Calculated properties

Calculations on the (101) surface of epsilon-ZrH2 (space group I4/mmm) with r2SCAN meta-GGA yield a work function of 3.70 eV.